PET-MAD-S 1.6 (machine-learned potential) predicts that CdHg$_{2}$La (Fm-3m, No. 225) (constrained to the LaHg$_{2}$Tl lattice) has a longitudinal sound velocity v$_{l}$ (polycrystalline) of 2.491 km/s, a polycrystalline transverse sound velocity of 1.147 km/s and a Debye temperature Θ$_{D}$ from the average sound velocity of 129.7 K. SevenNet-0 (machine-learned potential) predicts that Co$_{6}$Zr$_{2}$B (Fm-3m, No. 225) has a longitudinal sound velocity v$_{l}$ (polycrystalline) of 5.134 km/s, a polycrystalline transverse sound velocity of 2.027 km/s and a Debye temperature Θ$_{D}$ from the average sound velocity of 295.7 K. DFT-r2SCAN gives RuV (Imma, No. 74) a longitudinal sound velocity v$_{l}$ (polycrystalline) of 6.697 km/s, a polycrystalline transverse sound velocity of 3.546 km/s and a Debye temperature Θ$_{D}$ from the average sound velocity of 497.3 K. DFT-PBEsol gives La2FeTe (R-3m) (on the lattice of La2GaTe) a longitudinal sound velocity v$_{l}$ (polycrystalline) of 2.711 km/s, a polycrystalline transverse sound velocity of 1.207 km/s and a Debye temperature Θ$_{D}$ from the average sound velocity of 128.7 K. PET-OMAD-S (machine-learned potential) predicts that WZnCa$_{2}$O$_{6}$ (Fm-3m, No. 225) has a longitudinal sound velocity v$_{l}$ (polycrystalline) of 6.106 km/s, a polycrystalline transverse sound velocity of 2.927 km/s and a Debye temperature Θ$_{D}$ from the average sound velocity of 428.2 K. MACE-MPA-0 (machine-learned potential) predicts that Cu6SnTeS8 (F-43m) has a longitudinal sound velocity v$_{l}$ (polycrystalline) of 3.544 km/s, a polycrystalline transverse sound velocity of 1.868 km/s and a Debye temperature Θ$_{D}$ from the average sound velocity of 227.3 K. MACE-MPA-0+D3(BJ) (machine-learned potential) predicts that Al$_{2}$InAs$_{3}$ (Cm, No. 8) (Cm atomic arrangement) has a longitudinal sound velocity v$_{l}$ (polycrystalline) of 5.059 km/s, a polycrystalline transverse sound velocity of 2.536 km/s and a Debye temperature Θ$_{D}$ from the average sound velocity of 291.7 K. DFT-r2SCAN predicts that the Ni-Ag-Pb compound Ni2AgPb (P4/mmm) has a longitudinal sound velocity v$_{l}$ (polycrystalline) of 3.853 km/s, a polycrystalline transverse sound velocity of 1.675 km/s and a Debye temperature Θ$_{D}$ from the average sound velocity of 226.9 K.